Computed values

Calculations on a sulfur-on-oxygen substitution (site 1 of 4) in Sr2GeO4 [P21/c] (substitution level 1/16) with LDA (remark: doubtful: it includes the strain energy of another functional's geometry) yield a substitution energy of 3.17 eV.
With PBEsol, we obtain for the (1 0 0) surface of ZrMoO4 [Cmmm] (film 6.7 angstroms in thickness) a magnetic moment of 0.33 μB per atom.
Calculations on Nb2VCr21 [C2/m] with MACE-MPA-0 (machine-learned potential) yield a shear sound speed (polycrystalline) of 3.688 km/s and a Debye characteristic temperature from elastic data of 529.2 K.
Calculations on a zinc-on-copper substitution in Rh2CuSi [Fm-3m] (substitution level 1/8) with PBEsol yield a substitution energy of -0.70 eV.
Calculations on an antimony-on-sulfur substitution (next to 1 Hf and 2 Zr) in HfZr3S4Se4 [P3] (substitution level 1/12) with PBEsol (remark: doubtful: it includes the strain energy of another functional's geometry) yield a substitution energy of 3.05 eV.
Calculations on the (1 0 0) surface of MgCo2B2 [I4/mmm] (film 6.9 angstroms in thickness) with SCAN+rVV10 (remark: doubtful: it includes the strain energy of another functional's geometry) yield a surface energy per unit area of 2.91 J/m².
With r2SCAN, we obtain for a cadmium-on-aluminum substitution (site 1 of 6) in RuCu3Al6 [P3m1] (substitution level 1/18) a substitution energy of 0.93 eV.
Calculations on the (1 1 0) surface of FrAt [Pm-3m] (film 9.9 angstroms in thickness) with HSE06 yield an electron affinity of 2.00 eV.